Relaxed structures from a DFT study of the etch step (*N)2(*NH)SiF + HCl(g) → (*N)(*NH)SiClF + *NH (HCl breaking the Si-N back bond (to *N)) on amorphous Si3N4 with 4.3 NH2 and 4.3 NH per nm²

They can include metastable forms, forms that only their symmetry keeps from distorting, and reference structures, such as a clean host or a free molecule. Many lattices were held, and may come from another functional. Learned potentials proposed many of the starting structures, and made any amorphous part.

A slab (1 Cl, 1 F, 27 H, 45 N and 31 Si atoms), relaxed in r2SCAN+rVV10 with the first 39 atoms held:
105
Lattice="10.7284 0 0 0.5929 10.8538 0 0 0 22.5" pbc="T T F"
H 2.188 4.547 6
H 5.754 2.33 6.18
H 10.494 4.261 6.169
H 3.997 7.335 6.398
H 6.981 8.052 6.418
H 3.483 2.948 6.589
H 6.258 10.457 6.727
H 5.228 4.859 6.786
Si 1.007 4.577 6.898
H 1.956 8.568 7.009
H 10.335 1.802 7.179
N 3.734 6.919 7.282
Si 5.192 1.868 7.478
N 3.711 2.662 7.536
N 8.811 6.255 7.483
H 2.967 10.382 7.474
N 5.474 0.144 7.553
H 8.732 0.884 7.606
H 11.187 8.916 7.608
N 0.959 6.191 7.706
Si 7.428 7.49 7.714
N 8.138 0.096 7.828
Si 4.791 5.75 7.882
Si 2.231 7.385 7.867
N 10.335 8.554 8.019
N 1.193 3.546 8.275
Si 10.277 6.88 8.401
N 3.258 10.443 8.433
Si 10.619 2.415 8.501
N 6.178 6.616 8.522
Si 6.697 0.455 8.707
N 6.376 2.136 8.839
Si 2.889 3.427 8.774
Si 9.291 9.658 8.783
Si 8.696 4.95 8.914
N 7.897 8.588 8.904
N 9.094 3.269 8.985
N 3.942 4.813 9.137
N 2.371 7.853 9.543
Si 2.255 0.796 9.614
N 0.535 1.139 9.566
Si 3.482 9.258 9.631
Si 7.496 3.035 9.816
N 9.804 5.959 9.784
N 7.269 4.74 9.881
N 3.08 2.264 10.002
N 4.98 8.639 10.023
Si 6.642 8.911 10.044
Si 6.427 6.201 10.217
N 7.097 10.532 10.349
N 9.638 10.514 10.318
Si 3.917 5.097 10.825
N 3.41 10.559 10.803
Si 10.514 0.269 10.905
Si 1.957 7.068 11.107
N 7.048 7.584 11.091
N 5.01 6.283 11.24
N 2.29 5.344 11.266
N 7.765 2.448 11.425
Si 10.028 5.739 11.449
Si 8.423 10.321 11.517
Si 3.63 2.454 11.634
N 4.629 3.795 11.643
Si 4.7 7.938 11.631
N 0.951 9.681 11.618
N 10.529 4.105 11.814
N 11.099 7.055 11.759
N 3.028 7.993 12.149
N 4.723 1.263 12.236
Si 4.356 10.693 12.247
N 10.455 1.36 12.274
Si 9.413 2.787 12.288
Si 6.445 1.735 12.435
Si 1.455 4.264 12.399
Si 10.621 8.572 12.433
N 8.938 8.857 12.388
N 8.702 5.996 12.493
N 2.207 2.69 12.589
H 4.945 4.093 12.561
Si 7.906 7.485 12.558
N 5.272 9.28 12.601
Si 2.129 9.363 12.847
N 7.374 0.395 12.894
Si 1.245 1.397 13.233
H 8.608 5.284 13.22
N 2.934 10.832 13.312
H 5.472 9.093 13.577
F 6.258 2.738 13.689
H 7.815 10.7 13.728
N 8.939 3.298 13.864
N 1.607 4.986 13.948
N 0.846 8.815 13.882
N 7.022 7.516 14.04
H 1.322 5.949 14.062
H 8.189 2.825 14.347
H 9.741 3.385 14.481
H 6.876 6.633 14.51
H 4.697 1.101 14.655
H 0.939 8.175 14.658
H 7.248 8.229 14.719
N 0.737 1.83 14.825
H 1.365 4.426 14.754
H 10.665 1.303 15.157
H 1.473 1.758 15.52
Cl 5.022 0.467 15.733

A slab (1 Cl, 1 F, 27 H, 45 N and 31 Si atoms), relaxed in r2SCAN+rVV10 with the first 39 atoms held:
105
Lattice="10.7284 0 0 0.5929 10.8538 0 0 0 22.5" pbc="T T F"
H 2.188 4.547 6
H 5.754 2.33 6.18
H 10.494 4.261 6.169
H 3.997 7.335 6.398
H 6.981 8.052 6.418
H 3.483 2.948 6.589
H 6.258 10.457 6.727
H 5.228 4.859 6.786
Si 1.007 4.577 6.898
H 1.956 8.568 7.009
H 10.335 1.802 7.179
N 3.734 6.919 7.282
Si 5.192 1.868 7.478
N 3.711 2.662 7.536
N 8.811 6.255 7.483
H 2.967 10.382 7.474
N 5.474 0.144 7.553
H 8.732 0.884 7.606
H 11.187 8.916 7.608
N 0.959 6.191 7.706
Si 7.428 7.49 7.714
N 8.138 0.096 7.828
Si 4.791 5.75 7.882
Si 2.231 7.385 7.867
N 10.335 8.554 8.019
N 1.193 3.546 8.275
Si 10.277 6.88 8.401
N 3.258 10.443 8.433
Si 10.619 2.415 8.501
N 6.178 6.616 8.522
Si 6.697 0.455 8.707
N 6.376 2.136 8.839
Si 2.889 3.427 8.774
Si 9.291 9.658 8.783
Si 8.696 4.95 8.914
N 7.897 8.588 8.904
N 9.094 3.269 8.985
N 3.942 4.813 9.137
N 2.371 7.853 9.543
Si 2.252 0.79 9.613
N 0.536 1.139 9.569
Si 3.49 9.252 9.629
Si 7.503 3.04 9.801
N 9.8 5.958 9.784
N 7.265 4.738 9.874
N 3.088 2.255 10.007
N 4.978 8.619 10.019
Si 6.637 8.908 10.049
Si 6.427 6.202 10.218
N 9.629 10.528 10.313
N 7.078 10.541 10.354
Si 3.914 5.094 10.824
N 3.44 10.567 10.794
Si 10.51 0.265 10.909
Si 1.952 7.068 11.106
N 7.041 7.581 11.092
N 5.012 6.267 11.243
N 2.291 5.342 11.27
N 7.811 2.47 11.407
Si 10.014 5.747 11.453
Si 8.42 10.318 11.518
Si 3.567 2.483 11.645
N 4.622 3.775 11.633
Si 4.704 7.92 11.64
N 0.943 9.668 11.605
N 10.532 4.118 11.815
N 11.094 7.052 11.754
N 3.023 7.992 12.148
N 10.459 1.36 12.272
Si 9.443 2.798 12.292
Si 4.306 10.632 12.275
N 4.667 1.285 12.391
Si 1.445 4.288 12.42
Si 10.599 8.568 12.422
N 8.924 8.85 12.355
Si 6.572 1.781 12.452
H 4.955 4.08 12.542
N 8.689 5.999 12.497
N 2.18 2.7 12.609
Si 7.884 7.487 12.579
N 5.273 9.264 12.585
N 7.414 0.408 12.894
Si 2.098 9.343 12.861
H 8.603 5.289 13.227
Si 1.223 1.388 13.256
N 2.892 10.818 13.298
H 4.608 1.342 13.453
F 6.283 2.821 13.628
H 5.491 9.214 13.58
H 7.691 10.752 13.724
N 8.962 3.295 13.867
N 0.81 8.807 13.874
N 1.6 5.005 13.96
H 1.366 5.977 14.093
N 7.031 7.506 14.052
H 8.257 2.792 14.389
H 9.771 3.437 14.466
H 6.96 6.662 14.601
H 6.942 8.329 14.636
H 0.86 8.225 14.697
N 0.748 1.819 14.847
H 1.433 4.448 14.785
Cl 5.238 0.105 15.17
H 10.656 1.335 15.194
H 1.491 1.72 15.532

A slab (1 Cl, 1 F, 27 H, 45 N and 31 Si atoms), relaxed in r2SCAN+rVV10 with the first 39 atoms held:
105
Lattice="10.7284 0 0 0.5929 10.8538 0 0 0 22.5" pbc="T T F"
H 2.188 4.547 6
H 5.754 2.33 6.18
H 10.494 4.261 6.169
H 3.997 7.335 6.398
H 6.981 8.052 6.418
H 3.483 2.948 6.589
H 6.258 10.457 6.727
H 5.228 4.859 6.786
Si 1.007 4.577 6.898
H 1.956 8.568 7.009
H 10.335 1.802 7.179
N 3.734 6.919 7.282
Si 5.192 1.868 7.478
N 3.711 2.662 7.536
N 8.811 6.255 7.483
H 2.967 10.382 7.474
N 5.474 0.144 7.553
H 8.732 0.884 7.606
H 11.187 8.916 7.608
N 0.959 6.191 7.706
Si 7.428 7.49 7.714
N 8.138 0.096 7.828
Si 4.791 5.75 7.882
Si 2.231 7.385 7.867
N 10.335 8.554 8.019
N 1.193 3.546 8.275
Si 10.277 6.88 8.401
N 3.258 10.443 8.433
Si 10.619 2.415 8.501
N 6.178 6.616 8.522
Si 6.697 0.455 8.707
N 6.376 2.136 8.839
Si 2.889 3.427 8.774
Si 9.291 9.658 8.783
Si 8.696 4.95 8.914
N 7.897 8.588 8.904
N 9.094 3.269 8.985
N 3.942 4.813 9.137
N 2.371 7.853 9.543
N 0.526 1.113 9.521
Si 2.247 0.789 9.615
Si 3.482 9.257 9.634
Si 7.512 3.038 9.803
N 9.796 5.958 9.786
N 7.259 4.734 9.874
N 3.037 2.266 10.029
N 4.968 8.622 10.041
Si 6.637 8.902 10.055
Si 6.419 6.201 10.217
N 7.075 10.529 10.338
N 9.62 10.561 10.314
Si 3.932 5.09 10.83
N 3.352 10.539 10.812
Si 10.536 0.239 10.871
Si 1.95 7.09 11.106
N 7.069 7.558 11.074
N 2.322 5.378 11.288
N 5.017 6.276 11.262
N 8.088 2.605 11.4
Si 10.029 5.799 11.443
Si 8.381 10.379 11.506
N 4.619 3.766 11.612
N 0.908 9.659 11.624
Si 3.599 2.448 11.665
Si 4.672 7.928 11.662
N 11.089 7.082 11.757
N 10.636 4.226 11.863
Si 9.706 2.836 12.082
N 10.61 1.389 12.185
N 2.991 7.993 12.175
N 4.5 1.195 12.341
N 8.879 8.892 12.343
Si 4.234 10.619 12.3
Si 10.545 8.592 12.423
H 5.081 4.019 12.474
Si 1.536 4.355 12.478
N 8.694 6.003 12.509
Si 7.871 7.514 12.572
N 5.229 9.252 12.615
N 2.22 2.771 12.694
N 7.483 0.469 12.905
Si 7.465 2.11 12.916
Si 2.043 9.325 12.894
Si 1.294 1.404 13.275
H 4.819 1.384 13.292
H 8.969 5.712 13.443
N 2.83 10.773 13.364
H 5.564 9.258 13.583
F 6.31 2.915 13.655
H 7.691 10.816 13.733
N 8.909 2.815 13.75
N 0.737 8.797 13.891
N 1.491 5.052 14.051
H 1.361 6.056 14.09
N 7.158 7.521 14.105
H 8.726 3.728 14.159
H 9.541 2.288 14.389
H 6.625 6.744 14.463
H 6.998 8.379 14.638
H 2.262 4.798 14.656
H 0.746 8.222 14.72
N 0.613 1.757 14.832
Cl 6.373 10.493 15.303
H 0.466 0.923 15.392
H 1.114 2.434 15.395

A slab (1 Cl, 1 F, 27 H, 45 N and 31 Si atoms), relaxed in r2SCAN+rVV10 with the first 39 atoms held:
105
Lattice="10.7284 0 0 0.5929 10.8538 0 0 0 22.5" pbc="T T F"
H 2.188 4.547 6
H 5.754 2.33 6.18
H 10.494 4.261 6.169
H 3.997 7.335 6.398
H 6.981 8.052 6.418
H 3.483 2.948 6.589
H 6.258 10.457 6.727
H 5.228 4.859 6.786
Si 1.007 4.577 6.898
H 1.956 8.568 7.009
H 10.335 1.802 7.179
N 3.734 6.919 7.282
Si 5.192 1.868 7.478
N 3.711 2.662 7.536
N 8.811 6.255 7.483
H 2.967 10.382 7.474
N 5.474 0.144 7.553
H 8.732 0.884 7.606
H 11.187 8.916 7.608
N 0.959 6.191 7.706
Si 7.428 7.49 7.714
N 8.138 0.096 7.828
Si 4.791 5.75 7.882
Si 2.231 7.385 7.867
N 10.335 8.554 8.019
N 1.193 3.546 8.275
Si 10.277 6.88 8.401
N 3.258 10.443 8.433
Si 10.619 2.415 8.501
N 6.178 6.616 8.522
Si 6.697 0.455 8.707
N 6.376 2.136 8.839
Si 2.889 3.427 8.774
Si 9.291 9.658 8.783
Si 8.696 4.95 8.914
N 7.897 8.588 8.904
N 9.094 3.269 8.985
N 3.942 4.813 9.137
N 2.371 7.853 9.543
N 0.526 1.115 9.523
Si 2.247 0.789 9.615
Si 3.481 9.258 9.634
Si 7.512 3.038 9.805
N 9.797 5.957 9.786
N 7.26 4.734 9.875
N 3.043 2.263 10.023
N 4.966 8.623 10.041
Si 6.635 8.901 10.053
Si 6.419 6.201 10.217
N 7.075 10.528 10.336
N 9.621 10.563 10.316
Si 3.935 5.09 10.83
N 3.349 10.539 10.814
Si 10.537 0.241 10.876
Si 1.949 7.09 11.107
N 7.069 7.558 11.072
N 2.324 5.378 11.29
N 5.017 6.277 11.264
N 8.089 2.605 11.404
Si 10.025 5.799 11.443
Si 8.379 10.376 11.504
N 4.629 3.764 11.604
N 0.906 9.659 11.626
Si 3.605 2.448 11.657
Si 4.668 7.93 11.662
N 11.087 7.081 11.757
N 10.629 4.226 11.87
Si 9.706 2.831 12.088
N 10.617 1.391 12.19
N 2.989 7.994 12.176
N 4.498 1.195 12.345
N 8.879 8.89 12.344
Si 4.231 10.619 12.303
Si 10.544 8.59 12.425
H 5.088 4.015 12.469
Si 1.534 4.351 12.472
N 8.689 6.002 12.506
Si 7.868 7.514 12.572
N 5.226 9.252 12.615
N 2.225 2.775 12.676
N 7.469 0.464 12.901
Si 7.459 2.104 12.915
Si 2.039 9.326 12.897
Si 1.304 1.412 13.281
H 4.803 1.387 13.3
H 8.947 5.694 13.439
N 2.827 10.774 13.37
H 5.556 9.257 13.585
F 6.312 2.917 13.657
H 7.664 10.811 13.722
N 8.91 2.787 13.76
N 0.737 8.79 13.892
N 1.469 5.028 14.057
H 1.239 6.016 14.099
N 7.153 7.52 14.104
H 8.737 3.688 14.198
H 9.518 2.225 14.389
H 6.602 6.749 14.451
H 2.298 4.872 14.62
H 6.992 8.379 14.635
H 0.746 8.225 14.726
N 0.671 1.799 14.846
H 1.02 2.658 15.256
Cl 6.349 10.494 15.298
H 0.753 1.051 15.525

A slab (1 Cl, 1 F, 27 H, 45 N and 31 Si atoms), relaxed in r2SCAN+rVV10 with the first 39 atoms held:
105
Lattice="10.7284 0 0 0.5929 10.8538 0 0 0 22.5" pbc="T T F"
H 2.188 4.547 6
H 5.754 2.33 6.18
H 10.494 4.261 6.169
H 3.997 7.335 6.398
H 6.981 8.052 6.418
H 3.483 2.948 6.589
H 6.258 10.457 6.727
H 5.228 4.859 6.786
Si 1.007 4.577 6.898
H 1.956 8.568 7.009
H 10.335 1.802 7.179
N 3.734 6.919 7.282
Si 5.192 1.868 7.478
N 3.711 2.662 7.536
N 8.811 6.255 7.483
H 2.967 10.382 7.474
N 5.474 0.144 7.553
H 8.732 0.884 7.606
H 11.187 8.916 7.608
N 0.959 6.191 7.706
Si 7.428 7.49 7.714
N 8.138 0.096 7.828
Si 4.791 5.75 7.882
Si 2.231 7.385 7.867
N 10.335 8.554 8.019
N 1.193 3.546 8.275
Si 10.277 6.88 8.401
N 3.258 10.443 8.433
Si 10.619 2.415 8.501
N 6.178 6.616 8.522
Si 6.697 0.455 8.707
N 6.376 2.136 8.839
Si 2.889 3.427 8.774
Si 9.291 9.658 8.783
Si 8.696 4.95 8.914
N 7.897 8.588 8.904
N 9.094 3.269 8.985
N 3.942 4.813 9.137
N 2.371 7.853 9.543
N 0.525 1.109 9.522
Si 2.242 0.789 9.61
Si 3.478 9.259 9.632
N 9.799 5.96 9.783
Si 7.525 3.018 9.856
N 7.267 4.729 9.891
N 3.036 2.256 10.013
N 4.97 8.638 10.039
Si 6.64 8.913 10.048
Si 6.422 6.191 10.216
N 7.08 10.536 10.34
N 9.639 10.532 10.309
Si 3.921 5.093 10.827
N 3.353 10.543 10.818
Si 10.544 0.237 10.876
Si 1.945 7.088 11.106
N 7.053 7.572 11.076
N 2.309 5.378 11.292
N 5.012 6.278 11.253
N 8.09 2.525 11.429
Si 10.031 5.781 11.438
Si 8.394 10.424 11.491
Si 3.595 2.45 11.64
N 4.592 3.766 11.582
Si 4.673 7.928 11.641
N 0.915 9.655 11.632
N 11.081 7.081 11.751
N 10.608 4.201 11.856
Si 9.673 2.79 12.087
N 10.632 1.369 12.199
N 2.997 7.99 12.174
N 4.504 1.21 12.346
Si 4.237 10.631 12.301
H 5.17 3.978 12.382
Si 10.547 8.588 12.424
N 8.876 8.917 12.378
Si 1.509 4.329 12.455
N 8.702 6.034 12.491
Si 7.879 7.528 12.546
N 5.231 9.257 12.619
N 2.219 2.764 12.66
N 7.526 0.515 12.886
Si 2.049 9.319 12.892
Si 7.394 2.196 13.123
F 6.641 3.649 13.208
Si 1.31 1.404 13.279
H 4.807 1.46 13.292
H 8.761 5.532 13.364
N 2.846 10.761 13.386
H 5.513 9.075 13.576
H 7.952 10.792 13.7
N 8.983 2.782 13.793
N 0.747 8.78 13.898
N 7.036 7.53 14.049
N 1.414 4.98 14.059
H 1.108 5.947 14.105
H 8.887 3.669 14.277
H 9.56 2.167 14.391
H 6.71 6.655 14.435
H 2.269 4.894 14.595
H 0.798 8.146 14.681
H 7.337 8.157 14.781
N 0.737 1.784 14.867
Cl 6.361 1.798 15.107
H 0.985 2.707 15.206
H 0.936 1.088 15.574

A slab (1 Cl, 1 F, 27 H, 45 N and 31 Si atoms), relaxed in r2SCAN+rVV10 with the first 39 atoms held:
105
Lattice="10.7284 0 0 0.5929 10.8538 0 0 0 22.5" pbc="T T F"
H 2.188 4.547 6
H 5.754 2.33 6.18
H 10.494 4.261 6.169
H 3.997 7.335 6.398
H 6.981 8.052 6.418
H 3.483 2.948 6.589
H 6.258 10.457 6.727
H 5.228 4.859 6.786
Si 1.007 4.577 6.898
H 1.956 8.568 7.009
H 10.335 1.802 7.179
N 3.734 6.919 7.282
Si 5.192 1.868 7.478
N 3.711 2.662 7.536
N 8.811 6.255 7.483
H 2.967 10.382 7.474
N 5.474 0.144 7.553
H 8.732 0.884 7.606
H 11.187 8.916 7.608
N 0.959 6.191 7.706
Si 7.428 7.49 7.714
N 8.138 0.096 7.828
Si 4.791 5.75 7.882
Si 2.231 7.385 7.867
N 10.335 8.554 8.019
N 1.193 3.546 8.275
Si 10.277 6.88 8.401
N 3.258 10.443 8.433
Si 10.619 2.415 8.501
N 6.178 6.616 8.522
Si 6.697 0.455 8.707
N 6.376 2.136 8.839
Si 2.889 3.427 8.774
Si 9.291 9.658 8.783
Si 8.696 4.95 8.914
N 7.897 8.588 8.904
N 9.094 3.269 8.985
N 3.942 4.813 9.137
N 2.371 7.853 9.543
Si 2.259 0.794 9.618
N 0.537 1.14 9.567
Si 3.484 9.259 9.628
Si 7.496 3.033 9.818
N 9.803 5.96 9.784
N 7.272 4.74 9.888
N 3.082 2.263 10
N 4.978 8.625 9.997
Si 6.637 8.915 10.041
Si 6.425 6.201 10.216
N 7.098 10.533 10.348
N 9.64 10.515 10.316
Si 3.918 5.094 10.826
N 3.424 10.557 10.805
Si 10.515 0.271 10.904
Si 1.962 7.065 11.101
N 7.036 7.589 11.099
N 5.011 6.281 11.247
N 2.293 5.342 11.263
N 7.765 2.441 11.426
Si 10.038 5.739 11.448
Si 8.427 10.32 11.515
Si 3.63 2.453 11.633
N 4.632 3.792 11.641
Si 4.696 7.943 11.615
N 0.958 9.684 11.613
N 10.533 4.104 11.809
N 11.108 7.053 11.753
N 3.03 7.995 12.14
N 4.72 1.269 12.251
N 10.452 1.359 12.273
Si 9.414 2.788 12.287
Si 4.357 10.694 12.263
Si 6.445 1.729 12.441
Si 1.458 4.262 12.398
Si 10.634 8.57 12.423
N 8.956 8.855 12.378
N 8.725 6.014 12.505
Si 7.918 7.494 12.547
N 2.207 2.688 12.585
H 4.95 4.09 12.558
N 5.258 9.278 12.585
Si 2.134 9.365 12.845
N 7.364 0.381 12.895
Si 1.24 1.398 13.236
H 8.589 5.287 13.21
N 2.928 10.835 13.311
H 5.746 9.107 13.46
F 6.275 2.74 13.688
H 7.828 10.68 13.729
N 8.941 3.307 13.858
N 1.617 4.979 13.947
N 0.851 8.806 13.876
N 7.026 7.628 14.029
H 1.319 5.936 14.072
H 8.179 2.857 14.342
H 6.422 6.849 14.27
H 9.742 3.394 14.477
H 4.26 1.77 14.582
H 0.947 8.157 14.644
N 0.73 1.84 14.821
H 1.4 4.407 14.753
H 7.601 7.841 14.837
H 10.657 1.317 15.154
H 1.473 1.771 15.511
Cl 4.151 1.768 15.869

A slab (1 Cl, 1 F, 27 H, 45 N and 31 Si atoms), relaxed in r2SCAN+rVV10 with the first 39 atoms held:
105
Lattice="10.7284 0 0 0.5929 10.8538 0 0 0 22.5" pbc="T T F"
H 2.188 4.547 6
H 5.754 2.33 6.18
H 10.494 4.261 6.169
H 3.997 7.335 6.398
H 6.981 8.052 6.418
H 3.483 2.948 6.589
H 6.258 10.457 6.727
H 5.228 4.859 6.786
Si 1.007 4.577 6.898
H 1.956 8.568 7.009
H 10.335 1.802 7.179
N 3.734 6.919 7.282
Si 5.192 1.868 7.478
N 3.711 2.662 7.536
N 8.811 6.255 7.483
H 2.967 10.382 7.474
N 5.474 0.144 7.553
H 8.732 0.884 7.606
H 11.187 8.916 7.608
N 0.959 6.191 7.706
Si 7.428 7.49 7.714
N 8.138 0.096 7.828
Si 4.791 5.75 7.882
Si 2.231 7.385 7.867
N 10.335 8.554 8.019
N 1.193 3.546 8.275
Si 10.277 6.88 8.401
N 3.258 10.443 8.433
Si 10.619 2.415 8.501
N 6.178 6.616 8.522
Si 6.697 0.455 8.707
N 6.376 2.136 8.839
Si 2.889 3.427 8.774
Si 9.291 9.658 8.783
Si 8.696 4.95 8.914
N 7.897 8.588 8.904
N 9.094 3.269 8.985
N 3.942 4.813 9.137
N 2.371 7.853 9.543
Si 2.263 0.796 9.618
N 0.541 1.143 9.567
Si 3.482 9.26 9.63
Si 7.494 3.034 9.821
N 9.8 5.963 9.785
N 7.272 4.741 9.89
N 3.083 2.266 10.002
N 4.978 8.628 9.997
Si 6.636 8.916 10.04
Si 6.423 6.202 10.218
N 7.104 10.532 10.344
N 9.646 10.523 10.31
Si 3.917 5.093 10.825
N 3.42 10.557 10.807
Si 10.521 0.273 10.902
Si 1.964 7.064 11.101
N 7.028 7.593 11.105
N 5.007 6.283 11.241
N 2.29 5.34 11.262
N 7.757 2.442 11.433
Si 10.032 5.742 11.449
Si 8.435 10.319 11.506
Si 3.634 2.455 11.634
Si 4.7 7.944 11.615
N 0.962 9.686 11.611
N 4.632 3.799 11.653
N 10.523 4.104 11.805
N 11.11 7.051 11.755
N 3.032 7.996 12.138
N 4.731 1.263 12.208
N 10.455 1.36 12.274
Si 9.414 2.786 12.284
Si 4.363 10.699 12.262
Si 6.435 1.709 12.432
Si 1.451 4.263 12.394
Si 10.64 8.571 12.418
N 8.965 8.855 12.361
N 8.721 6.02 12.508
Si 7.919 7.505 12.55
N 2.208 2.693 12.585
H 4.899 4.121 12.579
N 5.256 9.28 12.588
Si 2.14 9.367 12.841
N 7.369 0.372 12.891
Si 1.248 1.4 13.233
H 8.576 5.297 13.213
N 2.934 10.837 13.315
H 5.768 9.11 13.45
F 6.276 2.677 13.733
H 7.806 10.65 13.707
N 8.943 3.298 13.862
N 1.573 4.984 13.942
N 0.856 8.809 13.874
N 7.057 7.681 14.041
H 1.262 5.936 14.067
H 6.45 6.916 14.324
H 8.248 2.767 14.366
H 9.757 3.433 14.456
H 0.958 8.149 14.632
N 0.738 1.832 14.824
H 5.72 4.056 14.809
H 1.39 4.41 14.753
H 7.661 7.904 14.825
H 10.654 1.316 15.144
Cl 5.09 5.053 15.332
H 1.468 1.736 15.521

A slab (1 Cl, 1 F, 27 H, 45 N and 31 Si atoms), relaxed in r2SCAN+rVV10 with the first 39 atoms held:
105
Lattice="10.7284 0 0 0.5929 10.8538 0 0 0 22.5" pbc="T T F"
H 2.188 4.547 6
H 5.754 2.33 6.18
H 10.494 4.261 6.169
H 3.997 7.335 6.398
H 6.981 8.052 6.418
H 3.483 2.948 6.589
H 6.258 10.457 6.727
H 5.228 4.859 6.786
Si 1.007 4.577 6.898
H 1.956 8.568 7.009
H 10.335 1.802 7.179
N 3.734 6.919 7.282
Si 5.192 1.868 7.478
N 3.711 2.662 7.536
N 8.811 6.255 7.483
H 2.967 10.382 7.474
N 5.474 0.144 7.553
H 8.732 0.884 7.606
H 11.187 8.916 7.608
N 0.959 6.191 7.706
Si 7.428 7.49 7.714
N 8.138 0.096 7.828
Si 4.791 5.75 7.882
Si 2.231 7.385 7.867
N 10.335 8.554 8.019
N 1.193 3.546 8.275
Si 10.277 6.88 8.401
N 3.258 10.443 8.433
Si 10.619 2.415 8.501
N 6.178 6.616 8.522
Si 6.697 0.455 8.707
N 6.376 2.136 8.839
Si 2.889 3.427 8.774
Si 9.291 9.658 8.783
Si 8.696 4.95 8.914
N 7.897 8.588 8.904
N 9.094 3.269 8.985
N 3.942 4.813 9.137
N 2.371 7.853 9.543
Si 2.259 0.795 9.618
N 0.537 1.141 9.568
Si 3.484 9.259 9.627
Si 7.496 3.033 9.819
N 9.803 5.96 9.785
N 7.272 4.74 9.888
N 3.082 2.263 10.001
N 4.978 8.624 9.998
Si 6.637 8.915 10.041
Si 6.425 6.201 10.217
N 7.097 10.534 10.348
N 9.639 10.518 10.316
Si 3.919 5.093 10.826
N 3.423 10.556 10.803
Si 10.515 0.272 10.905
Si 1.962 7.066 11.101
N 7.035 7.589 11.099
N 5.011 6.281 11.247
N 2.294 5.342 11.265
N 7.766 2.442 11.426
Si 10.037 5.739 11.449
Si 8.425 10.322 11.516
Si 3.63 2.453 11.634
N 4.633 3.791 11.64
Si 4.696 7.943 11.616
N 0.957 9.683 11.611
N 10.531 4.104 11.81
N 11.107 7.053 11.752
N 3.029 7.995 12.14
N 4.719 1.267 12.251
N 10.453 1.359 12.276
Si 9.413 2.787 12.289
Si 4.356 10.693 12.261
Si 6.444 1.732 12.441
Si 1.457 4.263 12.397
Si 10.632 8.57 12.422
N 8.954 8.856 12.378
N 8.725 6.015 12.507
Si 7.917 7.495 12.548
N 2.207 2.69 12.584
H 4.952 4.088 12.557
N 5.258 9.279 12.585
Si 2.132 9.364 12.843
N 7.362 0.383 12.896
Si 1.243 1.4 13.235
H 8.592 5.291 13.215
N 2.925 10.835 13.307
H 5.738 9.111 13.466
F 6.27 2.749 13.682
H 7.808 10.679 13.726
N 8.942 3.3 13.862
N 1.612 4.986 13.945
N 0.85 8.808 13.875
H 1.326 5.95 14.05
N 7.027 7.631 14.031
H 8.174 2.854 14.341
H 6.415 6.858 14.271
H 9.741 3.375 14.484
H 4.402 1.494 14.577
H 0.947 8.16 14.644
H 1.35 4.429 14.747
N 0.749 1.847 14.825
H 7.603 7.839 14.838
H 10.69 1.312 15.175
H 1.502 1.781 15.504
Cl 4.442 1.21 15.837

A slab (1 Cl, 1 F, 27 H, 45 N and 31 Si atoms), relaxed in r2SCAN+rVV10 with the first 39 atoms held:
105
Lattice="10.7284 0 0 0.5929 10.8538 0 0 0 22.5" pbc="T T F"
H 2.188 4.547 6
H 5.754 2.33 6.18
H 10.494 4.261 6.169
H 3.997 7.335 6.398
H 6.981 8.052 6.418
H 3.483 2.948 6.589
H 6.258 10.457 6.727
H 5.228 4.859 6.786
Si 1.007 4.577 6.898
H 1.956 8.568 7.009
H 10.335 1.802 7.179
N 3.734 6.919 7.282
Si 5.192 1.868 7.478
N 3.711 2.662 7.536
N 8.811 6.255 7.483
H 2.967 10.382 7.474
N 5.474 0.144 7.553
H 8.732 0.884 7.606
H 11.187 8.916 7.608
N 0.959 6.191 7.706
Si 7.428 7.49 7.714
N 8.138 0.096 7.828
Si 4.791 5.75 7.882
Si 2.231 7.385 7.867
N 10.335 8.554 8.019
N 1.193 3.546 8.275
Si 10.277 6.88 8.401
N 3.258 10.443 8.433
Si 10.619 2.415 8.501
N 6.178 6.616 8.522
Si 6.697 0.455 8.707
N 6.376 2.136 8.839
Si 2.889 3.427 8.774
Si 9.291 9.658 8.783
Si 8.696 4.95 8.914
N 7.897 8.588 8.904
N 9.094 3.269 8.985
N 3.942 4.813 9.137
N 2.371 7.853 9.543
Si 2.227 0.79 9.616
N 0.511 1.137 9.575
Si 3.465 9.253 9.629
Si 7.533 3.032 9.791
N 9.803 5.947 9.78
N 7.255 4.731 9.862
N 3.075 2.241 10.011
N 4.955 8.628 10.046
Si 6.626 8.895 10.04
Si 6.426 6.189 10.213
N 7.037 10.53 10.348
N 9.592 10.556 10.333
Si 3.943 5.048 10.836
N 3.32 10.529 10.811
Si 10.489 0.27 10.927
Si 1.948 7.049 11.091
N 7.043 7.57 11.077
N 8.11 2.533 11.328
N 2.326 5.338 11.279
N 5.018 6.248 11.254
Si 10.04 5.736 11.444
Si 8.332 10.388 11.507
N 4.651 3.717 11.619
Si 4.66 7.894 11.636
N 0.889 9.66 11.624
Si 3.628 2.4 11.659
N 11.084 7.06 11.713
N 10.622 4.142 11.826
H 7.392 2.284 11.995
N 2.98 7.965 12.166
N 10.502 1.346 12.314
Si 9.559 2.832 12.267
Si 4.166 10.573 12.292
N 4.52 1.121 12.382
Si 1.522 4.275 12.43
Si 10.538 8.556 12.384
N 8.872 8.906 12.362
H 5.078 3.992 12.496
N 8.721 6.019 12.498
N 2.215 2.67 12.615
Si 7.88 7.495 12.554
N 5.196 9.221 12.636
N 7.254 0.436 12.935
Si 2.012 9.288 12.886
H 8.639 5.314 13.234
Si 1.253 1.38 13.279
N 2.81 10.731 13.378
Si 5.757 0.99 13.511
H 5.278 9.004 13.624
H 7.894 0.22 13.697
N 8.995 3.293 13.834
N 0.713 8.735 13.88
N 1.705 5.01 13.967
H 1.526 6.002 14.041
N 7.005 7.494 14.034
H 8.196 2.821 14.234
Cl 5.896 2.784 14.543
H 9.745 3.306 14.519
H 6.99 6.644 14.578
H 0.762 8.055 14.624
H 7.07 8.301 14.638
F 5.344 0.037 14.733
H 1.379 4.51 14.783
N 0.795 1.884 14.869
H 0.101 1.289 15.309
H 1.588 1.948 15.5
